DFT results

N on O's site near the interface of SiO2 on Si3N4, 0.3 Å into the amorphous Si3N4 from interface 2, at a site bonded to 2 Si | r2SCAN (remark: one site in one model; the glass itself may hold the carrier; the same calculation in HSE06 missed its lab check) | 0/-1 trap level above the valence band edge of amorphous Si3N4 0.91 eV